Calculated properties

With r2SCAN + spin-orbit coupling, we obtain for Na3Ca3InP4 [P63mc] a r2SCAN gap with the coupling of 1.30 eV.